Calculated properties

According to r²SCAN on HSE06 geometries, a pair made of Nb at the Zr position and Cl at the O position in monoclinic ZrO$_2$ (P2$_1$/c, No. 14) (charge +1, spin 1/2, on the O site with 3 Zr at a mean 2.09 Å, about C1 symmetry, nucleus: Nb with 6 O at 2.03 to 2.20 Å and 1 Cl at 2.37 Å, part of the defect and with the most spin) (remark: transition-metal guests' couplings missed their lab check; the orbital term is left out, and may be large; in a test radical the isotropic part was over 25% off the all-electron value) has an anisotropic hyperfine constant b of ⁹³Nb (A∥ = a + 2b) of -72.0 MHz.

According to rev-vdW-DF2//r²SCAN+rVV10, XeF$_2$ adsorbed on the clean β-Si$_3$N$_4$(0001) surface (coverage 0.67 per nm², reacted: split into Xe (on Si) and 2 × F (on Si), 2 Xe-F bonds opened) (remark: not checked against measurements; the surface is metastable, as it has a lower form) has a reactive chemisorption energy, gas-phase reference (negative = exothermic) of -7.17 eV.

At the PBEsol ΔSCF on r²SCAN+rVV10 geometries level, an N atom (bonded to 2 C and Hf, and to Hf of the surface) of intact adsorbed HfCp(NMe2)3 on (001)-oriented monoclinic HfO$_2$ after surface hydroxylation (7.6 × 10¹⁴ OH/cm² in bridging sites) (θ = 0.95 nm⁻²) (remark: not checked against measurements; partly dissociated, with a bond stretched by over 18%; at best metastable, as a reacted form is lower) shows a N 1s CLS referenced to N bonded to 2 C and Hf in free CpHf(NMe2)3, average of 3 like atoms of -0.35 eV.

At the r2SCAN meta-GGA level, decohesion at a (10$\bar{1}$0) layer of zinc atoms substituting for aluminum in AlN (P6$_3$mc, No. 186) (wurtzite, 1.62 Zn atoms/nm² (1 per 4 primitive surface cells), charge-neutral supercell, cleaved across an interlayer spacing of 1.79 Å, both faces terminated by Al and N, Zn at the relaxed surface after cleavage) shows a q$_{Bader}$(Zn) of 1.08 e, a shortest Zn-N interatomic distance of 1.927 angstrom, a z(Zn) − z(topmost host atom) of -0.11 angstrom and a magnetic moment on the Zn atom of 0.03 μ_B.

According to RPBE//r²SCAN+rVV10, the reaction HBr(g) → Br(surface) + 1/2 H2(g) on initially clean GaAs(110) after adsorption of 4.4 Br atoms per nm² (1.35 nm² surface cell) (remark: r2SCAN+rVV10 missed its lab check on metals; a rebuilt layer, which a real surface needn't reach) has a coverage-averaged reaction energy, 0 → this coverage of -0.67 eV.

According to optB88-vdW on rev-vdW-DF2 geometries, an ordered monolayer of the phosphonic acid C4H11O3P (R-PO(OH)2 → RPO3H* + ½ H2, R = butyl) on unmodified ruthenium (10$\bar{1}$0) (remark: this kind of calculation missed its lab check) has a most favorable packing density by energy per molecule (3.49 or 4.36) of 4.36 molecules/nm².

According to r²SCAN ΔSCF on r²SCAN+rVV10 geometries, a surface Ti atom (bonded to 5 O, and to O of the adsorbate; 0.7 Å below the adsorbate-free surface's top heavy atom) beside intact adsorbed EtOH on bare (101) surface of anatase TiO$_2$ (θ = 0.86 nm⁻²) (remark: less sure for a transition metal in a compound) has a Ti 2p3/2 CLS relative to the substrate component of 0.05 eV, an initial-state term of ΔE$_B$(Ti 2p3/2) relative to the substrate line of -0.14 eV and a final-state component of the Ti 2p3/2 CLS (referenced to the substrate line) of 0.19 eV.

At the DFT (PBEsol) level, the band of the antisymmetric Mo-Cl stretch of Cl bonded to Mo (2 modes per cell) at the reacting site before the step O-MoCl4* + H2O → O-MoCl3(OH)* + HCl (earlier: MoCl5 binds at O-H and loses Cl as HCl) on hydroxyl-covered (0001) face of alpha-Al$_2$O$_3$ with 15.3 bridged OH groups/nm² (cell area 1.4 nm²) (remark: such values missed their lab check in r2SCAN+rVV10; less sure, as it couples to atoms that were held) shows an ω$_{harm}$ (intensity-weighted mean) of 382 1/cm.

According to r²SCAN with HSE06 band edges, Ni at the Si position in HfSiO$_4$ (I4$_1$/amd, No. 141) (remark: less sure for a partly filled d or f shell; a lower state may be missing; an unsure finite-size correction; the host's gap may be too narrow; this method missed its lab check) has a (-2/-3) triple acceptor level above the valence band of 6.46 eV and a (-2/-3) triple acceptor level below the conduction band of 0.79 eV.

According to harmonic transition-state theory on rev-vdW-DF2, the reaction Si3H8* → SiH3SiHSiH3* + H* on Ni/Si-terminated NiSi(111) precovered with 6.9 Cl per nm² (1.16 nm² cell) (remark: this method missed its lab check on clean surfaces' barriers; the layer rearranges into a higher form than its reference, and a lower one may exist; no saddle was found on the path) has a base-10 logarithm of the per-site reverse rate constant in s⁻¹ at 300 °C and unit coverages of 5.5.

According to r²SCAN+rVV10 on r²SCAN geometries, decohesion at a (10$\bar{1}$0) layer of copper atoms substituting for tantalum in TaN (P$\bar{6}$m2, No. 187) (WC-type lattice, Cu density 2.95 nm⁻² or 1 in 4 primitive plane cells, charge-neutral cell, cut between atomic layers 1.70 Å apart, exposing N on one side and Ta on the other) (remark: not checked against measurements; r2SCAN probably overstates the clean faces' magnetism; the clean faces are a reconstruction, which may need heat to form) has a change in relaxed ideal work of fracture per Cu atom (energy at the new surface minus that in the bulk, negative if embrittling) of -0.63 eV, a change in relaxed work of separation ΔW$_{sep}$/W$_{sep}$,0 relative to the pure crystal of -6.0 % and a Griffith work of fracture after relaxation (both fracture surfaces together) of 4.64 J/m2.

According to DFT (PBEsol), polar orthorhombic ZrO$_2$ with Ce substituting for 12.5% of the cations (lattice-matched to the polar phase's (111) plane under 0% biaxial strain, own minimum-energy orientation, cation disorder from a single Zr$_{28}$Ce$_4$O$_{64}$ SQS) (remark: not checked against measurements) has a film energy relative to the polar orthorhombic phase (Pca2_1) film of 0.0 meV per formula unit.

According to r²SCAN+rVV10, one H2O molecule in vitreous La$_2$Si$_2$O$_7$ (static geometry at the minimum-energy site of one simulation cell, centre 2 Å from the closest atom of the guest-free glass, closest contact H···O = 1.51 Å) (remark: a learned potential made the glass; bonds of the glass change; for the intact gas, which may also react with the glass) has a net Bader charge on the molecule of -0.04 e, a longest intramolecular bond length of 1.021 angstrom, a maximum displacement d$_{max}$ of any glass atom of 1.08 angstrom and a ΔE$_{strain}$ of the amorphous host of 0.45 eV.

At the r²SCAN+rVV10 level, a Cl atom (bonded to Mo) of intact adsorbed MoO2Cl2 on bare bixbyite In2O3(111) (coverage 0.56 per nm²) (remark: at best metastable, as a reacted form is lower) shows a r(Cl-Mo) of 2.29 angstrom and a height above the topmost non-hydrogen atom of the adsorbate-free surface of 3.7 angstrom.

At the DD-PBE0 on HSE06 geometries level, a pair made of the Y vacancy and N at the O position in cubic Y$_2$O$_3$ (charge -1, spin 1/2, on the Y site with 6 O at a mean 2.28 Å, about C1 symmetry, nucleus: Y with 5 O at 2.25 to 2.30 Å and 1 N at 2.41 Å, 2.41 Å from the atom with the most spin) (remark: this charge is never the stable one) shows a Voronoi spin population of the atom of 0.005 electrons.

At the HISS level, antisite N on the B sublattice in h-BN (P6$_3$/mmc, No. 194) (total spin moment of 0 μB in the +2 charge state and 1 μB in the +1 charge state) (remark: such barriers missed their lab check, and real ones can be far lower) shows a classical hole capture barrier at charge +1 from the configuration coordinate diagram of 0.01 eV and a Marcus hole-capture barrier, q = +1 of 0.01 eV.

According to ωB97M-V//ωB97X-D3(BJ), the reactant complex of the gas-phase protolysis MoCp2Cl2 + HCl → MoCpCl3 + CpH (multiplicity = 1) (remark: not checked against measurements) has an enthalpy minus the summed enthalpies of the isolated reactants, all at 298 K of -41.0 kJ/mol.

According to ωB97M-V/C-PCM//B3LYP-D4, the oxidative attack of H$_2$O$_2$ on the Si–Ge bond of the SiF$_3$–Ge(SiH$_3$)$_3$ cluster model of SiGe in water (explicit solvation by 3 extra waters, 1 molar etchant, oxidation in more than one elementary step) (remark: this method missed its lab check; ωB97M-V's barriers for Ge and SiGe are far above those from measured etch rates) has a ΔG‡ at 25 °C (maximum rise in G from the reactants or any prior minimum) of 67.2 kJ/mol and a log10 of the pseudo-first-order Eyring rate constant per bond in s⁻¹ at 25 °C and 1 mol/L etchant of 1.0.

At the r2SCAN meta-GGA level, a regular Al–O bond near the Al$_2$O$_3$/GaN(0001) interface (1.1 Å into the amorphous Al2O3 from interface 2, the N face, (000-1), of GaN against Al2O3, total charge 0, reaction: Al-O + H2 → Al-H + H-O) (remark: one path at one site in one model; not checked against measurements) shows an E$_{IS}$ relative to neutral site + H$_2$(g) of 0.76 eV, an E$_{TS}$ − E(site⁰) − E(H$_2$, gas) of 2.51 eV and a FS energy referenced to the separated reactants, neutral site and gas-phase H$_2$ of 2.19 eV.

At the r2SCAN meta-GGA level, a Ga atom (bonded to 4 O; 3.88 Å from the defect) at an O vacancy (charge +2; the missing O was bonded to 2 Ga and 1 Zn; nearest metals Zn at 1.7 Å, Ga at 2.2 Å, Ga at 2.6 Å, Ga at 3.1 Å and Zn at 3.1 Å) in amorphous Ga-Zn-O with Ga:Zn = 2:1 (remark: such values missed their lab check; a learned potential made the glass; includes a lasting rearrangement of the glass) shows a NQCC C_Q for Ga-71 of -5.1 MHz and a η$_Q$ of 0.79.

At the HSE06 (partly with r²SCAN force constants) + T-matrix and Boltzmann transport level, Gd on In's site in zinc-blende InAs (F-43m) (neutral, 1e20 defects/cm³) (remark: the same calculation in r2SCAN missed its lab check) shows a κ$_{ph}$ at 300 K for a 20 nm phonon-boundary scattering length of 2.79 W/m-K, a κ$_{ph}$ at 300 K for a 100 nm phonon-boundary scattering length of 5.30 W/m-K and a κ$_{ph}$ at 300 K for a 1000 nm phonon-boundary scattering length of 9.06 W/m-K.

At the G0W0@ωB97X-D3(BJ)//ωB97X-D3(BJ) level, gaseous Ta(NMe2)4 (name: tetrakis(dimethylamido)tantalum) (remark: not checked against measurements) shows a binding energy of the occupied level numbered 7 from the HOMO, degenerate sets counted once of 12.7 eV, a binding energy of the occupied level numbered 8 from the HOMO, degenerate sets counted once of 13.5 eV, a binding energy of the occupied level numbered 9 from the HOMO, degenerate sets counted once of 14.6 eV, a binding energy of the occupied level numbered 10 from the HOMO, degenerate sets counted once of 15.0 eV, a binding energy of the occupied level numbered 11 from the HOMO, degenerate sets counted once of 15.0 eV and a binding energy of the occupied level numbered 12 from the HOMO, degenerate sets counted once of 15.2 eV.

According to optB88-vdW on rev-vdW-DF2 geometries, an ordered monolayer of the phosphonic acid C4H11O3P (R-PO(OH)2 → RPO3* + H2, R = butyl) on unmodified rhodium (111) (remark: this kind of calculation missed its lab check) has a surface density that minimises the energy per adsorbed molecule (3.22, 4.02 and 4.6 compared) of 3.22 molecules/nm².

At the r²SCAN with a full core hole level, an O atom (of a hydroxyl; neighbours In at 2.24 Å (which has 6 O), In at 2.25 Å (5 O), Zn at 2.27 Å (5 O); H at 0.970 Å; 0.97 Å from the defect) at interstitial H (charge +1; as a hydroxyl; nearest metals In at 2.6 Å, In at 2.6 Å, Zn at 2.7 Å, Zn at 2.7 Å and In at 3.0 Å) in amorphous In-Ga-Zn oxide (In:Ga:Zn = 5:1:6) (1 eV broadening, energy scale calibrated to ZnO's measured peak) (remark: such values missed their lab check; a learned potential made the glass) shows an O K-edge absorption threshold (taken at a cross-section of 0.25 Mb) of 533.14 eV, a center of gravity of the O K-edge absorption from 528 to 548 eV of 539.05 eV, an O K-edge XANES peak energy (peak 1 of 3) of 535.2 eV, an O K-edge XAS peak position (peak 2 of 3) of 538.0 eV and an O K-edge absorption peak energy (3rd of 3 peaks) of 542.3 eV.

At the PBEsol on rescaled r²SCAN geometries level, mode I cleavage on (11$\bar{2}$0) in Re (P6$_3$/mmc, No. 194) (cut across the 1.38 Å interlayer gap) (remark: not checked against measurements; in r2SCAN the structure is unstable, or nearly so, even before it's strained) shows a relaxed work of separation W$_{sep}$ in the 1×1 surface cell (both surfaces combined) of 7.03 J/m2, an unrelaxed work of separation (both surfaces combined) of 8.04 J/m2 and an ideal cleavage strength (rigid separation, estimated at the opening where the r2SCAN stress peaks) of 46.6 GPa.

According to r2SCAN meta-GGA, an In atom (with a share of the trapped electrons; neighbours O at 2.14, 2.18 and 2.23 Å; nearest metal Ga at 2.65 Å; 2.83 Å from the defect) at interstitial H (charge -1; as a hydroxyl; nearest metals Zn at 2.6 Å, Zn at 2.6 Å, Zn at 2.6 Å, Ga at 2.7 Å and Zn at 2.7 Å) in amorphous indium gallium zinc oxide with an atomic ratio of In:Ga:Zn = 1:3:6 (remark: not checked against measurements; a learned potential made the glass; metals trap two of the electrons, and in HSE06 such forms are almost never as stable as charge +1; includes a lasting rearrangement of the glass; without the cell's charged background, about 0.2 eV higher per unit of positive charge; with the core hole its sign may differ) has an initial-state In 1s core-level binding energy shift relative to the In average in the defect-free film of 0.44 eV and an initial-state chemical shift of the In 1s XPS binding energy from the same atom's defect-free value of 0.26 eV.

At the r2SCAN meta-GGA level, Zn substituting for Mo at the (112)[1-10] symmetric tilt grain boundary in C11b MoSi2 (1.22 solute atoms per nm²) (remark: not checked against measurements) shows a segregation energy at the most favourable site relative to the corresponding bulk MoSi$_2$ site, negative if bound of -0.85 eV.

According to B3LYP-D4/C-PCM with no outer waters, the monocation [Mo(HPO$_4$)(H$_2$O)$_5$]⁺ in water solution (octahedral, quartet, ligand bound by 1 phosphoryl O, protonated at phosphoryl O; ligand, in any protonation state: phosphate) has a highest harmonic vibrational frequency of 3798 1/cm.

According to r2SCAN meta-GGA, the 12 non-hydroxyl O atoms (those within 4 Å of the defect) at interstitial H (charge -1; as a hydroxyl; nearest metals Ga at 2.3 Å, In at 2.6 Å, In at 2.7 Å, Ga at 2.7 Å and Ga at 2.7 Å) in amorphous In-Ga-O with In:Ga = 1:1 (remark: not checked against measurements; a learned potential made the glass; metals trap two of the electrons, and in HSE06 such forms are almost never as stable as charge +1; includes a lasting rearrangement of the glass; without the cell's charged background, about 0.2 eV higher per unit of positive charge) has an average initial-state O 1s BE shift vs. the same atoms in the defect-free cell of 0.02 eV.

According to ωB97M-V/C-PCM//B3LYP-D4, the H$_3$PO$_4$-promoted hydrolytic scission of the Si-O bond in SiF$_3$-OGe(OH)$_3$, modelling oxidized SiGe, in aqueous solution (plus 3 explicit H2O, etchant conc. 1 M, proceeding associatively) (remark: this method missed its lab check) has a Gibbs free energy of association of the separated reactants into the reactant complex at 25 °C of 20.3 kJ/mol.

According to r²SCAN+rVV10, the band of the O-H stretch of weakly hydrogen-bonded OH bonded to Si (the higher in wavenumber of 2 such; 2 modes per cell) at the reacting site before the step O-H* + Si(nPr)Cl3 → O-Si(nPr)Cl2* + HCl on OH-terminated α-cristobalite SiO$_2$(101) with 4.9 single Si-OH groups per nm² (cell area 1.6 nm²) has a bond length averaged over the stretching bonds of 0.964 angstrom, a Cartesian interatomic force constant along the bond of 48.9 eV/Å² and a H···O hydrogen-bond length of 2.55 angstrom.

According to PBEsol ΔSCF on r²SCAN+rVV10 geometries, an O atom (in C2H3O2; bonded to C, and to Sn of the surface; one of 2 alike) of reacted acetic acid (split into C2H3O2 (on Sn) and H (on O)) on bare rutile SnO2(110) (coverage 0.78 per nm²) (remark: not checked against measurements; other products may be lower) has a chemical shift ΔE$_b$ of the oxygen 1s binding energy relative to oxygen bonded to carbon in AcOH vapour of 0.21 eV.